## clean Al(111) surface, Cl atom (bonded to Ta; Cl-Ta 2.43 Å) of intact adsorbed TaCl5, coverage = 0.91/nm2
RPBE ΔSCF on r2SCAN+rVV10 geometries results
remark: not checked against measurements
core-level Cl 2p3/2 binding-energy shift (relative to Cl bonded to Ta in gaseous TaCl5, a mean over 5 such atoms, after adding the adsorbate-free surface's work function): -3.67 eV

## ZrO₂ in the polar orthorhombic Pca2_1 structure with Mg replacing 3.12% of the cations and O vacancies on 1.56% (compensating) and 1.56% (uncompensated) of the O sites, mechanically free, single Zr₃₁MgO₆₂ SQS, monodomain, long axis as 1, polarization as 3, sign of P taken from the fluorite reference
DFT-LDA results
remark: not checked against measurements
elastic constant C11: 376 GPa
elastic constant C22: 373 GPa
elastic constant C33: 362 GPa
elastic constant C23: 130 GPa
elastic constant C13: 127 GPa
elastic constant C12: 158 GPa